DFT results

Ag$_{2}$RhZr in I4/mmm, #139 by r2SCAN → nearest-neighbour spacing d(Ag–Ag) 2.72 Å, first-neighbor distance r(Zr–Rh) 2.72 Å